Computed values

crystal, space group, system, functional, calculated energy gap [eV], observed
HfO10Ta2W, "P4mm, No. 99", shear strain of +1.8% between the [110] and [001] directions, DD-RSH-CAM, 4.41, -
As2Ga4PSb, "R3m, No. 160", -, HSE06, 0.42, -
CoInSi, "P21/m, No. 11", +1% equibiaxial strain in (010), r2SCAN+rVV10, 0.00, -
Al2AsIn2P3, "P3m1, No. 156", -, HSE06, 2.16, -
Ta5Mo, Cmmm, -, HISS, 0.00, -
C5Mo2W2Zr, "P3m1, No. 156", in the TaW2Mo2C5 lattice, HSE06, 0.00, -
In2NiRh, "Fm-3m, No. 225", -, PBEsol+DMFT, 0.00, -
CNb2Sb MAX phase, -, -, LDA (VWN)+SOC, 0.00, -
BrO4P3, "P4/mmm, No. 123", -, r2SCAN, 0.00, -
ZrSiO4, P63mc, -, HSE06, 6.40, ZrSiO4 (phase not stated): band gap = 6.5 eV
Au2Nb3Ta5, "Amm2, No. 38", -, HSE06, 0.00, -
PbRaSe2, "R-3m, No. 166", -, AK13, 2.62, -